Calculated properties

Crystal  Symmetry  System  Theory  Remark  E_form [eV/atom]  lab value
KBiHf2O6  Amm2  starting from the monoclinic Cm structure  MACE-MPA-0 (machine-learned potential)  -  -2.85  -
alpha-cristobalite SiO2  -  -  revPBE  doubtful: it includes the strain energy of another functional's geometry  -2.68  formation enthalpy = -216.9 kcal/mol (α-cristobalite, 298 K)
ordered W0.75Mo0.25O3  P4  -  DFT-PBE  doubtful: it includes the strain energy of another functional's geometry  -2.11  -
InB3N2As2  Pmm2  -  SevenNet-0 (machine-learned potential)  doubtful: it includes the strain energy of another functional's geometry  0.31  -
Ag2TiWS6  R3  -  MACE-MPA-0 (machine-learned potential)  -  -0.41  -
SiTe3O  Cm  -  DFT-PBE  doubtful: it includes the strain energy of another functional's geometry  -0.04  -
CO2  Ima2  -  DFT-PBEsol  -  -0.98  -
Hf3VO8  Pmmm  -  rSCAN  doubtful: it includes the strain energy of another functional's geometry  -3.33  -
GaInN2  P4/mmm  -  PET-MAD-S 1.6 (machine-learned potential)  -  0.05  -
ZrVH3  Cmcm  -  MACE-MPA-0 (machine-learned potential)  doubtful: it relaxed to a cell whose proportions differ from the given one's by over 8%  -0.34  -
Mg3NiP2O9  C2/m  -  PBE+U  -  -2.77  -
Sn3Si5  P-43m  -  SCAN  doubtful: it includes the strain energy of another functional's geometry  0.18  -
ordered Hf0.5Ti0.5NbO4  Pmm2  -  DFT-PBEsol  -  -2.91  -
Th2ZnN3  Immm  -  TPSS  doubtful: it includes the strain energy of another functional's geometry  -1.25  -
Co2PtPdSi4  Pm  -  DFT-PBE  doubtful: it includes the strain energy of another functional's geometry  -0.57  -
MgHgZnTe3  P3m1  -  DFT-PBE  -  -0.47  -
MgSe  P63mc  -  PET-OMat-S (machine-learned potential)  -  -1.25  MgSe (phase not stated): formation enthalpy = -272.9 kJ/mol, or -1.414 eV/atom
ScAlO3  R3c  -  rSCAN  doubtful: it includes the strain energy of another functional's geometry  -3.54  -
SiZr2TiO8  I-4  -  SevenNet-0 (machine-learned potential)  -  -3.14  -
CoNi11O16  P-4m2  -  PBE+U  -  -1.07  -
AgCuAu2Sn2  Cmcm  -  DFT-PBEsol  -  -0.07  -
W3NbSSe7  P3m1  -  PBE+D3(BJ)  -  -0.66  -
ordered MoS1.5Se0.5  P3m1  -  DFT (LDA)  -  -1.12  -
SnZnO2  P3m1  -  optB86b-vdW  doubtful: it includes the strain energy of another functional's geometry  -1.30  -
TaMoN2Br2  P-6m2  -  PBE+D3(BJ)  -  -0.08  -
Hf2TiSiO8  Cmm2  -  DFT-PBEsol  -  -3.22  -
InB4Ge  Pmmm  -  rSCAN  doubtful: it includes the strain energy of another functional's geometry  0.59  -
TiMoAlC  P-6m2  -  PET-OMAD-S (machine-learned potential)  -  -0.55  -
Lu2CdS4 thiospinel  -  -  r2SCAN+D3(BJ)  doubtful: it includes the strain energy of another functional's geometry  -2.00  -
ordered Sn0.625Si0.375  P3m1  -  LAK  doubtful: it includes the strain energy of another functional's geometry  0.28  -
ordered Cd0.5Zn0.5Te0.25Se0.75  Fmm2  -  DFT-PBE  -  -0.59  -
cubic Laves phase HfV2  -  -  PET-OMat-S (machine-learned potential)  -  0.02  -